First-principles data

[rev-vdW-DF2] SiO2(101) (α-cristobalite, 4.9 single silanols/nm²), band of the bend of OH bonded to Si (the highest in wavenumber of 3 such; one mode per cell) at the reacting site after the step O-H* + Hf(OMe)4 → O-Hf(OMe)3* + MeOH, A_cell = 1.6 nm² (remark: not checked against measurements; the product may have lower forms): per-cell infrared absorption intensity for light polarized normal to the surface = 1.0 km/mol
[DFT (PBEsol)] hydrogen-terminated silicon (100)-(2×1) with one hydrogen atom at each end of every dimer, band of the bend of SiH bonded to three Si (2 modes per cell) at the reacting site before the step Si-H* + Si(nPr)(OMe)3 → Si-Si(nPr)(OMe)2* + MeOH, A_cell = 1.2 nm² (remark: not checked against measurements; rough, from few k-points): total in-plane IR intensity per cell (both components added) = 580 km/mol